DFT results

Compound; Space group; Case; Theory; Remark; Result
Sc3PbC; P4/mmm; N at the C position (NC), with 25% nitrogen and -1.5% equibiaxial strain parallel to (001) in the ordered crystal's frame; r²SCAN+rVV10; -; electronic density of states near the Fermi level (within about 0.4 eV) 0.491 states/eV per atom
ordered Si0.5Sn0.375Ge0.125; P-43m; -; SCAN; -; electronic density of states near the Fermi level (within about 0.4 eV) 0.024 states/eV per atom
Y4C4I3Br; -; sheet; DFT (PBE); doubtful; electronic density of states near the Fermi level (within about 0.4 eV) 0.243 states/eV per atom
antifluorite Mg2Sn; Fm-3m; neutral vacant Mg site (VMg), 24 atoms per supercell; SCAN; -; electronic density of states near the Fermi level (within about 0.4 eV) 0.235 states/eV per atom
Si3CGe2; Cm; neutral vacant Si site (VSi) (next to 1 C), 30 atoms per supercell; DFT (PBE); -; electronic density of states near the Fermi level (within about 0.4 eV) 0.189 states/eV per atom
WGe2; I4/mmm; Sn at the Ge position (SnGe), 1 out of 18; DFT (PBEsol); -; electronic density of states near the Fermi level (within about 0.4 eV) 0.276 states/eV per atom
Au2In3Sb; R3m; -; DFT (PBEsol); -; electronic density of states near the Fermi level (within about 0.4 eV) 0.365 states/eV per atom
Ga3NPAs; Cm; S at the As position (SAs), x_S = 25%; DFT (PBEsol); -; electronic density of states near the Fermi level (within about 0.4 eV) 0.102 states/eV per atom
Hf2ZrNb2S10; -; Sb at the S position (SbS) (site 6 of 10) in a sheet, x_Sb = 10%; r²SCAN+SOC; -; electronic density of states near the Fermi level (within about 0.4 eV) 0.307 states/eV per atom
B2 ZrRu; Pm-3m; neutral Zr-on-Ru antisite, 32-atom cell; r2SCAN meta-GGA; -; electronic density of states near the Fermi level (within about 0.4 eV) 0.455 states/eV per atom
CdZn5; P-6m2; In at the Zn position (InZn) (site 3 of 3), 1 out of 20; DFT (PBEsol); -; electronic density of states near the Fermi level (within about 0.4 eV) 0.301 states/eV per atom
InSn; Pm-3m; Ge at the In position (GeIn), 1 out of 16; DFT (PBEsol); doubtful; electronic density of states near the Fermi level (within about 0.4 eV) 0.430 states/eV per atom
CoAgAl2; P4/mmm; Ge at the Al position (GeAl), with 25% germanium and -2.4% equibiaxial strain parallel to (001) in the ordered crystal's frame; TPSS; -; "electronic density of states near the Fermi level (within about 0.4 eV) 0.404 states/eV per atom; DOS spin polarization near EF 3.69 %; total spin magnetic moment of the cell 1.235 μ_B; maximum site-projected spin moment 0.593 μ_B"
LiCuZr4S8; I-4m2; neutral S vacancy (next to 1 Cu and 3 Zr), 28-atom cell; DFT (PBE); doubtful: the average over energy may be far from the value at the Fermi level itself, and can even change the other way; electronic density of states near the Fermi level (within about 0.4 eV) 0.447 states/eV per atom
MnP-type PdGe; Pnma; neutral interstitial N (N_i), 32 atoms per supercell; DFT (PBEsol); -; electronic density of states near the Fermi level (within about 0.4 eV) 0.282 states/eV per atom
Zr2CN; P4/mmm; -; PW91; -; "electronic density of states near the Fermi level (within about 0.4 eV) 0.254 states/eV per atom; energy of mixing ΔE_mix (reference states: ZrN and ZrC, both in space group Fm-3m) -47.95 meV per atom"
Zr3WRu2Si3; Amm2; -; r2SCAN meta-GGA; -; electronic density of states near the Fermi level (within about 0.4 eV) 0.351 states/eV per atom
C49 TiSi2; Cmcm; neutral vacant Si site (VSi) (8-fold site), 30 atoms per supercell; optB88-vdW; -; electronic density of states near the Fermi level (within about 0.4 eV) 0.337 states/eV per atom
Hf3TiC2N2; R3m; Zr substituting for Hf (site 1 of 3), 8.33% Zr; AM05; -; electronic density of states near the Fermi level (within about 0.4 eV) 0.260 states/eV per atom
TiPtS3Te; -; 2D sheet; DFT (PBE); doubtful; electronic density of states near the Fermi level (within about 0.4 eV) 0.259 states/eV per atom
Hf2ZrCN2; P3m1; -; DFT (PBE); -; electronic density of states near the Fermi level (within about 0.4 eV) 0.288 states/eV per atom
HfTi2WSi8; Pm; -; DFT (PBE); -; electronic density of states near the Fermi level (within about 0.4 eV) 0.406 states/eV per atom
Ti6Ir7Al16; Fm-3m; Nb at the Ti position (NbTi), 1 out of 6; DFT (PBE); -; electronic density of states near the Fermi level (within about 0.4 eV) 0.392 states/eV per atom
A15 Zr3Au; -; neutral vacant Zr site (VZr), 32 atoms per supercell; DFT (PBE); -; electronic density of states near the Fermi level (within about 0.4 eV) 1.090 states/eV per atom